DFT results

* hexagonal Mg6MnGa2 (space group P-62m), (10-10) surface, 13.9 Å thin film: r2SCAN meta-GGA (remark: not the ground state) surface formation energy 0.75 J m⁻²
* cubic YPo (space group Fm-3m), (0 0 1) surface, 15.6 Å thin film: PET-MAD-S 1.6 (machine-learned potential) surface formation energy 0.06 J m⁻²